Simulation summary

Task: estimate the BEEF-vdW on rev-vdW-DF2 geometries result for an ordered monolayer of the phosphonic acid C4H11O3P (R-PO(OH)2 → RPO3H* + H*, R = butyl, H* on a surface anion) on bare rutile TiO2(110) (3.49 molecules per nm², 2 per cell) (remark: not checked against measurements; sensitive to the slab's thickness; protons moved, so the layer isn't quite the equation's product).
Answer: average reaction energy per adsorbate (uncoated surface and gas as reference, negative = favourable) -1.90 eV

Task: estimate the r2SCAN+rVV10 on rev-vdW-DF2 geometries result for an ordered monolayer of C6H6O (R-OH → RO* + H*, R = phenyl, H* on a surface anion) on adsorbate-free GaN(10-10) (3.04 × 10¹⁴ molecules/cm², 1 per cell) (remark: not checked against measurements).
Answer: average reaction energy per adsorbate (uncoated surface and gas as reference, negative = favourable) -3.45 eV

Q: What does r2SCAN+rVV10 on rev-vdW-DF2 geometries give for an ordered monolayer of the thiol C18H38S (R-SH → RS* + ½ H2, R = octadecyl) on (110) face of bare tantalum (5.21 × 10¹⁴ molecules/cm², 2 per cell) (remark: not checked against measurements)?
A: The average reaction energy per adsorbate (uncoated surface and gas as reference, negative = favourable) is -4.36 eV and the substrate workfunction (WF) before SAM deposition is 5.02 eV.

Q: What does rev-vdW-DF2 give for an ordered monolayer of the thiol C18H38S (R-SH → RS* + ½ H2, R = octadecyl) on (111) face of bare nickel (3.85 × 10¹⁴ molecules/cm², 1 per cell) (remark: not checked against measurements)?
A: The average reaction energy per adsorbate (uncoated surface and gas as reference, negative = favourable) is -3.10 eV, the monolayer formation energy per unit area from the uncoated surface and the gas (negative if favourable) is -11.9 eV/nm² and the substrate workfunction (WF) before SAM deposition is 5.38 eV.

Q: What does r2SCAN+rVV10 on rev-vdW-DF2 geometries give for an ordered monolayer of the thiol C6H6S (R-SH → RS* + H*, R = phenyl, H* on a surface anion) on adsorbate-free RuO₂(110) (5.1 × 10¹⁴ molecules/cm², 2 per cell) (remark: not checked against measurements; r2SCAN+rVV10's magnetism here may be an artefact; without spin, though the layer may be magnetic)?
A: The average reaction energy per adsorbate (uncoated surface and gas as reference, negative = favourable) is -2.18 eV.

Task: estimate the optB88-vdW on rev-vdW-DF2 geometries result for an ordered monolayer of the carboxylic acid C7HF5O2 (R-COOH → RCOO* + H*, R = pentafluorophenyl, H* on a surface anion) on (-111) face of bare monoclinic ZrO₂ (3.38 × 10¹⁴ molecules/cm², 3 per cell) (remark: not checked against measurements).
Answer: average reaction energy per adsorbate (uncoated surface and gas as reference, negative = favourable) -2.92 eV

Q: What does optB88-vdW on rev-vdW-DF2 geometries give for an ordered monolayer of the alcohol C12H26O (R-OH → RO* + H*, R = dodecyl, H* on a surface anion) on clean β-Ga₂O₃ (010) surface (1.46 × 10¹⁴ molecules/cm², 1 per cell) (remark: not checked against measurements; the uncoated surface has a lower, rebuilt form; includes a rearrangement of the surface)?
A: The average reaction energy per adsorbate (uncoated surface and gas as reference, negative = favourable) is -3.82 eV.

Task: estimate the rev-vdW-DF2 result for an ordered monolayer of the sulfonic acid C4H10O3S (R-SO3H → RSO3* + ½ H2, R = butyl) on adsorbate-free NiAl(110) (4.33 × 10¹⁴ molecules/cm², 1 per cell) (remark: not checked against measurements).
Answer: average reaction energy per adsorbate (uncoated surface and gas as reference, negative = favourable) -2.08 eV, monolayer formation energy per unit area from the uncoated surface and the gas (negative if favourable) -9.0 eV/nm² and substrate workfunction (WF) before SAM deposition 4.97 eV